* trigonal Mo<sub>3</sub>NbSe<sub>6</sub>Te<sub>2</sub> in P3m1, trigonal, neutral interstitial Se, relative to the pure elements, supercell of 36 atoms: rVV10 energy of formation 1.4 eV
* rhombohedral SnMnTl<sub>2</sub>Cl<sub>6</sub> in R-3, rhombohedral: DFT (PBEsol) (remark: not the ground state) elastic stiffness c33 29.15 GPa, elastic stiffness c44 8.64 GPa, largest atomic spin magnetic moment 4.367 μ_B, Poisson's ratio (Voigt–Reuss–Hill average) 0.383, longitudinal sound velocity v<sub>l</sub> (polycrystalline) 2.784 km s⁻¹, v<sub>t</sub> (polycrystal) 1.212 km s⁻¹
* Ga<sub>3</sub>In, thin film exposing the (100) face, film thickness ca. 8 Å, Miller indices {110} referred to the underlying tetragonal lattice: AM05 work function φ 3.9 eV
* orthorhombic Sn<sub>2</sub>Au<sub>3</sub> in Fdd2, orthorhombic: DFT-LDA density of states within about 0.2 eV of the Fermi energy 0.298 states/eV per atom
* orthorhombic Hg<sub>2</sub>BeTe<sub>3</sub> in Cmc2<sub>1</sub>, orthorhombic, (100) face, film thickness 13.1 Å: DFT (PBEsol) surface energy σ 0.2 J/m^2
* 2H-tin(IV) sulfide: HISS calculated largest energy gap near the Fermi level 2.682 eV, calculated energy gap between occupied and unoccupied states 2.682 eV; vs experiment: band gap = 2.31 eV
* monoclinic ZnHgMgCdS<sub>4</sub> in C2, monoclinic: r2SCAN meta-GGA lattice parameter a 8.071 Å, lattice parameter b 11.43 Å, lattice parameter c 5.708 Å, D<sub>calc</sub> 4.734 g/cm^3, average nearest-neighbor distance 2.412 Å, mean nearest-neighbour (NN) distance of mercury for a coordination number of 4 2.563 Å
* AlSiO<sub>3</sub>, thin film exposing the (10-10) face, film thickness ~8 Å, plane indexed on the ordered lattice, Se replacing the outermost O atoms: DFT (PBEsol) calculated direct band gap 2.579 eV
* rhombohedral PbCr<sub>2</sub>Tl<sub>2</sub>O<sub>8</sub> in R-3m, rhombohedral, neutral Cr-site vacancy, relative to the pure elements, supercell of 26 atoms: SCAN+rVV10 (remark: doubtful: it includes the strain energy of another functional's geometry) energy of formation 10.4 eV
* SnGe5 in P21/m, (001) surface, 10.1 Å film, hydrogen-capped: r2SCAN meta-GGA film thickness t between the outermost non-hydrogen atom centers 7.647 Å, minimum interatomic distance excluding H atoms 2.428 Å
* hexagonal RuTa<sub>2</sub>N<sub>3</sub> in P-62m, hexagonal, (10-10) face, film thickness 8.9 Å: r²SCAN+SOC density of states within about 0.2 eV of the Fermi energy 0.590 states/eV per atom
* Na2Cu2CrTe4 in C2/m, (010) surface, 7.9 Å film: r2SCAN meta-GGA calculated electronic band gap 0.0 eV
* Mg<sub>2</sub>SrI<sub>6</sub>, Cl substitutional on I (next to 2 Mg and 1 Sr) in a sheet, 1 in every 18 substituted: SCAN (remark: doubtful: it includes the strain energy of another functional's geometry) substitutional energy -1.0 eV
* orthorhombic VSrBaO<sub>4</sub> in Cmcm, orthorhombic: PET-OMat-S (machine-learned potential) Voigt–Reuss–Hill shear modulus 53.38 GPa, Hill-averaged Young's modulus 135.4 GPa, highest phonon frequency at q = 0 for the cell used in the calculation 783.1 cm^-1, formation energy referenced to the I4/mmm phases of Sr<sub>2</sub>VO<sub>4</sub> and Ba<sub>2</sub>VO<sub>4</sub> 17.78 meV atom⁻¹, Poisson's ratio (Voigt–Reuss–Hill average) 0.268, longitudinal sound velocity v<sub>l</sub> (polycrystalline) 5.577 km s⁻¹
* monoclinic Zn<sub>2</sub>Hg<sub>2</sub>S<sub>3</sub>Te in Pm, monoclinic, P substitutional on S (site 3 of 6), 1 in every 12 substituted: HSE06 hybrid DFT (remark: doubtful) substitutional energy 1.3 eV
* Hf4Co2SnSb in P-1: DFT (PBEsol) average volume per atom 19 Å3/atom
* Cr2Ru in Fd-3m, neutral Cr vacancy, 24-atom cell, Ru-rich: r2SCAN meta-GGA energy of formation 1.8 eV
* ZnMgSr, thin film exposing the (001) face, slab thickness of about 8 Å, surface indexed in the ordered cell: DFT (PBEsol) work function φ 2.4 eV
* Rb2NiBr5 in I4mm, (100) surface, 7.4 Å film: HISS electron affinity χ 6.1 eV
* tetragonal NbLaPO in P4/nmm, tetragonal, (100) face, film thickness 8.0 Å: MS0 density of states within about 0.2 eV of the Fermi energy 0.526 states/eV per atom
* trigonal Cu<sub>2</sub>Ni in P-3m1, trigonal, (0001) face, film thickness 6.1 Å: WC (remark: doubtful: it includes the strain energy of another functional's geometry) surface energy σ 1.7 J/m^2
* orthorhombic Pd<sub>2</sub>Mo in Cmcm, orthorhombic, (100) face, film thickness 8.2 Å: DFT-LDA (remark: doubtful: it includes the strain energy of another functional's geometry) surface energy σ 2.9 J/m^2
* V3Ru4Ni in I4/mmm, (100) surface, 10.5 Å film: BEEF-vdW calculated electronic band gap 0.0 eV
* cubic SnTiSr<sub>2</sub>O<sub>6</sub> in Fm-3m, cubic: mBEEF formation energy from the elements -2.9 eV/atom